YGa2Sb (space group P4/mmm), substitutional Sn on the Sb site, 1/8 substitution | PBEsol | density of states within about 0.4 eV of the Fermi level 0.379 states/eV per atom
ScVO3(11-20) (space group R-3), film thickness 5.1 Å | HISS | largest spin moment on one atom 2.148 μB
Au9Sn (space group C2/m), (100) surface, 4.7 Å film | HSE06 (remark: doubtful: it includes the strain energy of another functional's geometry) | surface energy 0.92 J/m2
LuHCl (space group R-3m) | r2SCAN+D3(BJ) | volume 16.8 Å³/atom